DFT results

Co4 Cu1 Fe1 Se8 in F-43m was studied in DFT (r2SCAN), where its Bader partial charge averaged over Cu sites equals 0.44 e, its Bader partial charge averaged over Co sites equals 0.60 e, its Bader partial charge averaged over Fe sites equals 0.95 e and its Bader partial charge averaged over Se sites equals -0.47 e.
Ag6Zn3Al2 in R-3m was studied in DFT (r2SCAN), where its Bader partial charge averaged over Ag sites equals -0.32 e, its Bader partial charge averaged over Zn sites equals 0.19 e and its Bader partial charge averaged over Al sites equals 0.69 e.
Sc2 Ti1 in C2/m was studied in DFT (r2SCAN), where its Bader partial charge averaged over Sc sites equals 0.82 e and its Bader partial charge averaged over Ti sites equals -1.65 e.
Au2 Y1 Zn1 in Fm-3m was studied in DFT (r2SCAN), where its Bader partial charge averaged over Y sites equals 1.81 e, its Bader partial charge averaged over Au sites equals -1.05 e and its Bader partial charge averaged over Zn sites equals 0.30 e.
Within DFT (r2SCAN), Ga1 La2 Pd2 in Immm is found to have a Bader partial charge averaged over La sites of 1.35 e, a Bader partial charge averaged over Pd sites of -1.06 e and a Bader partial charge averaged over Ga sites of -0.58 e.
orthorhombic BaSi2 was studied in DFT (r2SCAN), where its Bader partial charge averaged over Ba sites equals 1.34 e and its Bader partial charge averaged over Si sites equals -0.67 e.
Within DFT (r2SCAN), cubic AlN in F-43m is found to have a Bader partial charge averaged over Al sites of 2.48 e and a Bader partial charge averaged over N sites of -2.48 e.
Within r2SCAN+U+rVV10, Br8 Fe2 La1 in Cm is found to have a Bader partial charge averaged over La sites of 2.01 e, a Bader partial charge averaged over Fe sites of 1.29 e and a Bader partial charge averaged over Br sites of -0.58 e.